r2SCAN run on Ti6IrTe2 in P-62m finished: states at the Fermi level per eV per atom of its element (Ti 3d) = 1.01, states at the Fermi level per eV per atom of its element (Ir 5d) = 0.25, states at the Fermi level per eV per atom of its element (Te 5s) = 0.006, states at the Fermi level per eV per atom of its element (Te 5p) = 0.029
r2SCAN run on MgAgSn2 in P4/mmm finished: states at the Fermi level per eV per atom of its element (Ag 4d) = 0.053, states at the Fermi level per eV per atom of its element (Sn 5s) = 0.068, states at the Fermi level per eV per atom of its element (Sn 5p) = 0.39
r2SCAN run on HfTiC2 in R-3m finished: states at the Fermi level per eV per atom of its element (Hf 5d) = 0.078, states at the Fermi level per eV per atom of its element (Ti 3d) = 0.12, states at the Fermi level per eV per atom of its element (C 2p) = 0.14
r2SCAN run on Mg2RuZn6 in C2/m finished: states at the Fermi level per eV per atom of its element (Ru 4d) = 0.60, states at the Fermi level per eV per atom of its element (Zn 3d) = 0.007